Simulation summary

K2SiO2(NH2)2 in P21/c
functional: r2SCAN
ΔHf: -1.25 eV/atom

C8H14Cl2N10 in P-1
functional: r2SCAN+rVV10
shortest H–N distance: 1.02 Å
shortest C–H distance: 1.08 Å
shortest C–N distance: 1.32 Å
shortest H–Cl distance: 2.28 Å